Calculated properties

| Formula | Space group | Theory | Remark | Energy relative to the Cmcm structure [meV/atom] |
|---|---|---|---|---|
| MgMoO$_{4}$ | I4$_{1}$/amd, No. 141 | r2SCAN+rVV10 | - | 74.25 |
| NbSi | Pnma, No. 62 | WC | doubtful: it includes the strain energy of another functional's geometry | 16.19 |
| ZrSi$_{2}$ | Cmmm, No. 65 | HSE12s | doubtful: it includes the strain energy of another functional's geometry | 107.8 |
| ZrSi | Fm-3m, No. 225 | LAK | doubtful: it includes the strain energy of another functional's geometry | 251.1 |
| HfSi | P6$_{3}$/mmc, No. 194 | RPA@r2SCAN | - | 682.7 |